DFT results

r²SCAN+rVV10 gives a rearranged form of bare monoclinic ZrO2(001), after replacing 8.4 O per nm² by 2 F each (1.07 nm² cell) (remark: a rebuilt layer, which a real surface needn't reach) an E_VBM − E_vac for the upper half of the slab of -9.61 eV and a conduction band edge of the slab's upper half on the absolute (vacuum) scale of -4.92 eV.
r²SCAN+rVV10 gives Ge(100)-(2×1), with one H on each dimer atom, after adsorbing 0.8 O per nm² (1.28 nm² cell) (remark: this method missed its lab check on level shifts) an E_VBM − E_vac for the upper half of the slab of -4.93 eV and a conduction band edge of the slab's upper half on the absolute (vacuum) scale of -3.55 eV.
HSE06//r²SCAN+rVV10 predicts that initially bare α-Al2O3(0001), after replacing 7.3 O per nm² by S (1.37 nm² cell) (remark: a rebuilt layer, which a real surface needn't reach) has an E_VBM − E_vac for the upper half of the slab of -6.96 eV and a conduction band edge of the slab's upper half on the absolute (vacuum) scale of -2.90 eV.
r²SCAN+rVV10 gives H-terminated 4H-SiC(000-1) (one H per top C atom) after adsorption of 6.1 H per nm² (0.98 nm² cell) (remark: a rebuilt layer, which a real surface needn't reach; on the hexagonally stacked one of this polytype's two terraces; this method missed its lab check on level shifts) an E_VBM − E_vac for the upper half of the slab of -4.51 eV and a conduction band edge of the slab's upper half on the absolute (vacuum) scale of -1.59 eV.
HSE06//r²SCAN+rVV10 gives HBr-covered hexagonal La2O3(0001) (1.7 HBr per nm², starting from the bare surface) (1.20 nm² cell) an E_VBM − E_vac for the upper half of the slab of -6.79 eV and a conduction band edge of the slab's upper half on the absolute (vacuum) scale of -1.75 eV.
r²SCAN+rVV10 gives 4.7 HF nm⁻² adsorbed on fluorinated anatase TiO2(001) bearing 4.7 terminal F nm⁻² (1.28 nm² cell) (remark: a rebuilt layer, which a real surface needn't reach) an E_VBM − E_vac for the upper half of the slab of -8.09 eV and a conduction band edge of the slab's upper half on the absolute (vacuum) scale of -5.39 eV.
r²SCAN+rVV10 predicts that the β-Si3N4(0001) surface bearing 6.0 NH2 and 6.0 NH per nm², with 5.3 HF per nm² adsorbed (1.50 nm² cell) has an E_VBM − E_vac for the upper half of the slab of -4.75 eV and a conduction band edge of the slab's upper half on the absolute (vacuum) scale of -0.66 eV.
HSE06//r²SCAN+rVV10 gives α-quartz SiO2(0001) after exchange of 2.8 O/nm² for Cl at a Cl:O ratio of 2:1, starting from the bare siloxane termination (1.44 nm² cell) (remark: a rebuilt layer, which a real surface needn't reach) an E_VBM − E_vac for the upper half of the slab of -9.10 eV and a conduction band edge of the slab's upper half on the absolute (vacuum) scale of -1.56 eV.